At the DFT-LDA level, ordered Sn0.8Ge0.2Te(100) in No. 79 (14.7 Å film) shows an ionisation energy of 4.69 eV. At the DFT (PBEsol) level, PtPd3Au2 intermetallic in No. 123 shows a density of electronic states g(E) within roughly 0.4 eV on either side of the Fermi level of 1.120 states/eV per atom. At the hybrid DFT (HSE06) level, the lanthanum chromium chloride LaCrCl6 in No. 225 (remark: doubtful) shows a conduction-band effective mass of 0.67 mₑ. According to hybrid DFT (HSE06), Cs4CuAg3O4 in Fmm2 has a Debye temperature from elastic wave velocities of 146.1 K. At the optB88-vdW level, the (001) face of Ba3AuAg3 intermetallic in No. 12 (15.9 Å film) shows a calculated E_g of 0.00 eV. According to DFT (PBEsol), the manganese gallium germanide MnGaGe in No. 129 has a volume of 14.4 Å3/atom. According to DFT (PBEsol), a Cd substitutional on In in indium gallium sulfide InGaS3 in No. 169 (1 in 6) has a total spin magnetic moment of the cell of 1 Bohr magnetons and a highest spin moment of any atom of 0.199 Bohr magnetons. According to SG4, the (10-10) face of Mg3Y3IrPt2 intermetallic in No. 189 (12.6 Å film) has a work function Φ of 3.01 eV. At the PET-MAD-S 1.6 (machine-learned potential) level, AgPdAuSn4 intermetallic in No. 10 shows a ΔE_f of -0.14 eV/atom. At the AM05 level, a Ni substitutional on Pt (4-fold site) in barium platinum copper germanide Ba2Pt3CuGe4 in No. 21 (1 in 9) (remark: doubtful: it includes the strain energy of another functional's geometry) shows a substitution energy E_sub of 0.83 eV. According to DFT-LDA, a Mg substitutional (12-fold site) in chromium metal in No. 223 (12.5% Mg) has a density of electronic states g(E) within roughly 0.4 eV on either side of the Fermi level of 0.801 states/eV per atom. At the MS-B86bl level, the (100) face of Fe2RhAu intermetallic in No. 139 (7.6 Å film) shows a net spin moment of 1.78 Bohr magnetons per atom. At the r2SCAN+SOC level, Hf3NbCN2(010) in No. 44 (4.5 Å film) (remark: doubtful: it includes the strain energy of another functional's geometry) shows a specific surface energy of 1.64 J/m^2. According to DFT (PBEsol), bismuth selenoiodide(010) in No. 62 (6.3 Å film) has an ionisation energy of 5.45 eV. When BiSeI (Pnma) is measured, the ionisation energy is 6.3 eV (approximate, BiOI contamination on sample surface). According to r2SCAN+D4, a neutral missing Sr atom in Cs2SrMgBi2 intermetallic in No. 115 (24-atom cell, from the pure elements) (remark: doubtful: it includes the strain energy of another functional's geometry) has a formation enthalpy of 3.57 eV. According to DFT (r2SCAN), Ti2Rh2CoCuAl2 in No. 115 has a density of electronic states g(E) within roughly 0.4 eV on either side of the Fermi level of 0.494 states/eV per atom, a spin polarization P close to the Fermi level of 32.76 % and a highest spin moment of any atom of 1.417 Bohr magnetons.